DFT results

[a search for surface states (r2SCAN+rVV10)] CaMg₂Te₃ (space group Pnnm, No. 58): calculated intrusion of empty surface bands into the bulk gap = 0.07 eV, calculated band gap narrowing due to occupied surface states = 0.34 eV, calculated total extent of surface states into the band gap = 0.40 eV
[a search for surface states (r2SCAN)] rh-indium oxide (remark: may differ on a face or cut of like energy): calculated intrusion of empty surface bands into the bulk gap = 0.00 eV, calculated band gap narrowing due to occupied surface states = 0.36 eV, calculated total extent of surface states into the band gap = 0.36 eV